Simulation summary

cubic Ga₇Pt₃(110) surface [Im3̄m] by DFT (r2SCAN) => surface energy 1.12 J/m2
trigonal Ag₂Ti [P3̄m1] by DFT (r2SCAN) => spin polarisation of the current, negative for the minority spin 0.00 %, lowest plasma frequency of any direction 3.27 eV, highest plasma frequency of any direction 5.67 eV, resistivity times mean free path 9.6 10⁻¹⁶ Ω m², resistivity times mean free path, along the best axis 7.9 10⁻¹⁶ Ω m², resistivity times mean free path, along the worst axis 16.6 10⁻¹⁶ Ω m²
trigonal CaMg₂N₂ [P3̄m1], temperature: 300 by DFT (r2SCAN) => lattice thermal conductivity in its best direction at 300 K by the Boltzmann equation in r2SCAN 16.72 W/(m K), mean lattice thermal conductivity with one isotope of each element at 300 K by the Boltzmann equation in r2SCAN 16.01 W/(m K), share of the heat-carrying phonons' scattering that is by four-phonon collisions at 300 K by the Boltzmann equation in r2SCAN 6.3 %, free path beyond which half of the heat is carried at 300 K by the Boltzmann equation in r2SCAN 26.7 nm, lattice thermal conductivity along a at 300 K by the Boltzmann equation in r2SCAN 16.72 W/(m K), lattice thermal conductivity along b at 300 K by the Boltzmann equation in r2SCAN 16.72 W/(m K)
orthorhombic AlO₄Sb [Cmmm], temperature: 300 by Boltzmann equation in r2SCAN => mean lattice thermal conductivity at 300 K by the Boltzmann equation in r2SCAN 44.94 W/(m K), lattice thermal conductivity in its worst direction at 300 K by the Boltzmann equation in r2SCAN 28.49 W/(m K), ratio of the best direction's lattice thermal conductivity to the worst's at 300 K by the Boltzmann equation in r2SCAN 2.06, mean width of the phonons, as a share of their frequency, at 300 K by the Boltzmann equation in r2SCAN 0.75 %, share of the lattice thermal conductivity that is tunnelling between modes at 300 K by the Boltzmann equation in r2SCAN 0.61 %